Computed values

bare m-HfO2(-111), band of the symmetric C-H stretch of CH3 bonded to Si (the higher in wavenumber of 2 such; one mode per cell) at the reacting site after the step SiMe2(NMe2)2 → SiMe2(NMe2)* + NMe2*, cell area 1.3 nm² by r2SCAN+rVV10 (remark: the product may have lower forms) → d_avg of the bonds involved in the stretching mode 1.094 Å, Cartesian interatomic force constant along the bond 30.1 eV/Å²
α-cristobalite SiO2(101) surface with 4.9 single silanol groups per nm², band of the Si-O stretch of OH bonded to Si (mixed with the bend of OH bonded to Si; motion of the slab's own bonds; the higher in wavenumber of 2 such; one mode per cell) at the reacting site before the step O-SiMe3* + SiH2(NEt2)2 → O-SiH2(NEt2)* + SiMe3(NEt2) (earlier: SiMe3(NMe2) binds at O-H and loses NMe2 as HNMe2), cell area 1.6 nm² by r2SCAN+rVV10 → d_avg of the bonds involved in the stretching mode 1.630 Å, Cartesian interatomic force constant along the bond 26.3 eV/Å², proportion of the band due to the named motion 51 %
clean Si0.25Ge0.75(001)-2×1, band of the symmetric As-H stretch of AsH2 bonded to Si (one mode per cell) at the reacting site after the step AsH3(g) → AsH2* + H* (at the two atoms of one dimer (bare Si and bare Si)), 2.5 nm² cell by r2SCAN+rVV10 (remark: the product may have lower forms) → d_avg of the bonds involved in the stretching mode 1.525 Å, Cartesian interatomic force constant along the bond 16.4 eV/Å²
bare aluminum (111) substrate, band of the antisymmetric C-H stretch of CH2 bonded to C and Ru (2 modes per cell) at the reacting site after the step Ru(dmbd)(CO)3 → Ru(dmbd)(CO)2* + CO* (dmbd = 2,3-dimethylbutadiene), cell area 1.1 nm² by rev-vdW-DF2 (remark: the product may have lower forms) → d_avg of the bonds involved in the stretching mode 1.094 Å
bare iridium (111) substrate, band of the Si-Cl stretch of Cl bonded to Ir and Si (mixed with the symmetric Ir-Si stretch of SiH bonded to Cl and two Ir; the higher in wavenumber of 2 such; one mode per cell) at the reacting site before the step SiH2Cl* → SiH2* + Cl* (earlier: SiH2Cl2 dissociates at its bond to Cl), cell area 1.0 nm² by r2SCAN+rVV10 (remark: one H had left the Si atom beforehand, which the equation doesn't show) → d_avg of the bonds involved in the stretching mode 2.135 Å, Cartesian interatomic force constant along the bond 8.8 eV/Å², proportion of the band due to the named motion 43 %
otherwise hydrogen-terminated Si(110) surface, band of the Sn-H stretch of SnH3 bonded to Si (one mode per cell) at the reacting site after the step SnH4(g) → SnH3* + H* (at two bonded surface atoms (bare Si and bare Si)), cell area 1.3 nm² by rev-vdW-DF2 (remark: the product may have lower forms) → d_avg of the bonds involved in the stretching mode 1.719 Å
bare rhodium (111) substrate, band of the symmetric Rh-O stretch of O bonded to three Rh (one mode per cell) at the reacting site after the step OMe* → O* + CH3* (earlier: OMe is adsorbed alone), cell area 1.0 nm² by r2SCAN+rVV10 (remark: the product may have lower forms) → d_avg of the bonds involved in the stretching mode 1.985 Å, Cartesian interatomic force constant along the bond 8.6 eV/Å²
bare ruthenium (0001) substrate, band of the symmetric C-H stretch of CH2 bonded to C and three Ru (one mode per cell) at the reacting site after the step ZnEt2 → ZnEt* + Et*, cell area 1.0 nm² by r2SCAN+rVV10 (remark: the product may have lower forms) → d_avg of the bonds involved in the stretching mode 1.155 Å, Cartesian interatomic force constant along the bond 16.9 eV/Å²
bare molybdenum (110) substrate, band of the symmetric Mo-Si stretch of SiH bonded to four Mo (one mode per cell) at the reacting site after the step SiH3* → SiH2* + H* (earlier: SiH4 dissociates at its bond to H), cell area 1.1 nm² by rev-vdW-DF2 (remark: the product may have lower forms) → d_avg of the bonds involved in the stretching mode 2.610 Å
bare a-InGaZnO4, band of the antisymmetric C-H stretch of CH3 bonded to Ga (2 modes per cell) at the reacting site after the step AlMe2* → AlMe* + Me* (earlier: AlMe3 monomer dissociates at its bond to Me), cell area 1.2 nm² by PBEsol (remark: one small patch, and a learned potential made the glass; the product may have lower forms) → d_avg of the bonds involved in the stretching mode 1.101 Å
hydroxylated α-Al2O3(0001) with a bridging OH density of 15.3 nm⁻², band of the O-H stretch of weakly hydrogen-bonded OH bonded to two Al (the lower in wavenumber of 2 such; one mode per cell) at the reacting site after the step O-SiMe3* + Al2Me6 → O-Al2Me5* + SiMe4 (earlier: SiMe3(NMe2) binds at O-H and loses NMe2 as HNMe2), cell area 1.4 nm² by rev-vdW-DF2 (remark: the product may have lower forms) → d_avg of the bonds involved in the stretching mode 0.971 Å
(0001) surface of β-Si3N4 bearing 6.0 NH2 and 6.0 NH per square nanometer, band of the C-C stretch of CH bonded to two C and Ru (the lower in wavenumber of 2 such; one mode per cell) at the reacting site after the step N-H* + RuCp2 → N-Ru(C5H5)* + CpH, cell area 1.5 nm² by HSE06-D3(BJ) (remark: the product may have lower forms) → d_avg of the bonds involved in the stretching mode 1.427 Å
bare MgO(100), band of the C-H stretch of CH3 bonded to N (the 3rd highest in wavenumber of 3 such; 2 modes per cell) at the reacting site after the step SiMe3(NMe2) → SiMe3* + NMe2*, 1.4 nm² cell by rev-vdW-DF2 (remark: the product may have lower forms) → d_avg of the bonds involved in the stretching mode 1.133 Å
Ge(100)-(2×1):H,SH (one of each per dimer, SH at the same end of every dimer in a row), band of the Mo-O stretch of O bonded to Mo (the lower in wavenumber of 2 such; one mode per cell) at the reacting site after the step S-H* + MoO2Cl2 → S-MoO2Cl* + HCl, cell area 1.3 nm² by r2SCAN+rVV10 (remark: the product may have lower forms) → d_avg of the bonds involved in the stretching mode 1.708 Å, Cartesian interatomic force constant along the bond 43.1 eV/Å²
bare InAs(110), band of the symmetric Mo-O stretch of O bonded to In and Mo (one mode per cell) at the reacting site after the step MoO2Cl2 → MoO2Cl* + Cl*, 1.6 nm² cell by rev-vdW-DF2 (remark: the product may have lower forms) → d_avg of the bonds involved in the stretching mode 1.733 Å
clean anatase TiO2(101), band of the Mo-O stretch of O bonded to Mo and Ti (one mode per cell) at the reacting site before the step MoO2Cl* → MoO2* + Cl* (earlier: MoO2Cl2 dissociates at its bond to Cl), cell area 1.2 nm² by PBEsol → d_avg of the bonds involved in the stretching mode 1.753 Å
bare GaAs(110), band of the symmetric Si-C stretch of CH3 bonded to Si (one mode per cell) at the reacting site after the step SiMe3(NMe2) → SiMe3* + NMe2*, cell area 1.4 nm² by rev-vdW-DF2 (remark: the product may have lower forms) → d_avg of the bonds involved in the stretching mode 1.878 Å
(0001)-oriented hexagonal La2O3 with a hydroxylated surface (OH coverage: 10.0 nm⁻²), band of the O-H stretch of OH bonded to three La (the higher in wavenumber of 2 such; one mode per cell) at the reacting site before the step O-H* + O-HfCl3* → (O)2HfCl2* + HCl (earlier: HfCl4 binds at O-H and loses Cl as HCl), cell area 1.2 nm² by PBEsol (remark: one of several forms of this termination) → d_avg of the bonds involved in the stretching mode 0.972 Å
bare cobalt (0001) substrate, band of the C-H stretch of CH bonded to two C and two Co (one mode per cell) at the reacting site after the step aniline → NHPh* + H* (aniline dissociates at a bond to H), cell area 0.8 nm² by r2SCAN+rVV10 (remark: the product may have lower forms) → d_avg of the bonds involved in the stretching mode 1.099 Å, Cartesian interatomic force constant along the bond 28.8 eV/Å²
hydroxylated monoclinic ZrO2(-111) (bridging OH density 4.5 nm⁻²), band of the Zr-O stretch of O bonded to Mo and three Zr (mixed with the Mo-O stretch of O bonded to Mo and three Zr; Zr-O stretch of O bonded to Mo and Zr; one mode per cell) at the reacting site after the step O-H* + MoO2Cl2 → O-MoO2Cl* + HCl, cell area 1.3 nm² by PBEsol (remark: the product may have lower forms) → d_avg of the bonds involved in the stretching mode 2.206 Å
bare GaN(10-10), band of the Hf-Cl stretch of Cl bonded to Hf (one mode per cell) at the reacting site after the step HfCl4 → HfCl3* + Cl*, 1.0 nm² cell by r2SCAN+rVV10 (remark: the product may have lower forms) → d_avg of the bonds involved in the stretching mode 2.307 Å, Cartesian interatomic force constant along the bond 15.6 eV/Å²